DFT results

Q: What does RPBE give for one Co adatom at the A step of Au(111), the step with a square microfacet (remark: the same calculation in r2SCAN+rVV10 missed its lab check on metal adatoms)?
A: The E_ads at the step foot (vs. free atom, negative = bound) is -3.031 eV.

Task: estimate the harmonic transition-state theory on optB88-vdW//rev-vdW-DF2 result for the reaction Mo((CH3)3CN)2(N(CH3)2)2* → Mo((CH3)3CN)2(N(CH3)2)* + N(CH3)2* on Si-terminated tetragonal MoSi2(112) precovered with 1.8 (CH3)3CN per nm² (supercell area of 1.65 nm²) (remark: the same calculation in rev-vdW-DF2 missed its lab check on clean surfaces' barriers; the surface itself rearranges; the barrier may be far too high, as the path may not begin at the reactant's lowest pose; the layer rearranges into a higher form than its reference, and a lower one may exist; may be too fast, as any rise to the separated fragments isn't counted).
Answer: log10 of the forward rate constant in s⁻¹ at 200 °C 2.5, log10 of the forward rate constant in s⁻¹ at 300 °C 4.4 and log10 of the forward rate constant in s⁻¹ at 400 °C 5.7

Task: estimate the DD-PBE0 on HSE06 geometries result for N on Ge's site next to a vacancy of Ge in diamond-cubic Ge (Fd-3m) (at the measured lattice, charge 0, spin 1/2, about Cs symmetry, nucleus: Ge with 4 Ge at 2.44 to 2.47 Å, 4.17 Å from the atom with the most spin, mean of 2 alike) (remark: probably depends on the cell's size; sensitive to the k-mesh).
Answer: site spin magnetisation (Voronoi-cell integration) 0.035 electrons

Task: estimate the r2SCAN on HSE06 geometries result for nitrogen incorporated on the oxygen sublattice paired with strontium incorporated on the zirconium sublattice in m-zirconia (charge +2, spin 1/2, on the O site with 3 Zr at a mean 2.09 Å, about C1 symmetry, nucleus: N with 2 O at 1.34 to 1.36 Å and 2 Zr at 2.41 to 2.63 Å, part of the defect and with the most spin) (remark: in a test radical the isotropic part was over 25% off the all-electron value).
Answer: isotropic hyperfine parameter A_iso of ¹⁴N 56.2 MHz and dipolar hyperfine coupling T of ¹⁴N (A∥ = A_iso + 2T) 39.9 MHz

Task: estimate the DD-r2SCAN result for strontium incorporated on the hafnium sublattice paired with tungsten incorporated on the hafnium sublattice in baddeleyite-type hafnium oxide (most stable geometry for each charge state) (remark: not checked against measurements).
Answer: relaxation volume in charge state -1 with the Fermi level at the valence band maximum 8.4 Å^3 and relaxation volume (charge state -1, electron reservoir at the CBM) 7.1 Å^3

Q: What does harmonic transition-state theory on r2SCAN+rVV10//rev-vdW-DF2 give for the reaction O2* → 2 O* on Rh(211) precovered with 1.7 acac per nm² (1.78 nm² cell, acac: acetylacetonate) (remark: the same calculation in rev-vdW-DF2 missed its lab check on clean surfaces' barriers; the slab's lower magnetic state isn't used)?
A: The log₁₀(k_−1/s⁻¹), reverse step, per site with θ = 1 for each reacting adsorbate, T = 300 °C is -11.9.

Q: What does harmonic transition-state theory on optB88-vdW//rev-vdW-DF2 give for the reaction COH* → OH* + C* on Al-terminated D023-ZrAl3(110) (remark: the same calculation in rev-vdW-DF2 missed its lab check on barriers)?
A: The log₁₀(k_−1/s⁻¹), reverse step, per site with θ = 1 for each reacting adsorbate, T = 300 °C is -5.9.

Q: What does r2SCAN+rVV10 give for SiH(NMe2)3 adsorbed on bare GaN(10-10) (coverage 1.01 per nm², intact) (remark: at best metastable, as a reacted form is lower in r2SCAN+rVV10)?
A: The surface deformation energy is 0.37 eV, the energy cost of distorting the adsorbate from its free geometry to its adsorbed geometry is 0.82 eV, the interaction energy of the strained adsorbate and surface in the distortion/interaction analysis is -3.36 eV and the ΔEc,nl on adsorption (nonlocal dispersion term) is -0.76 eV.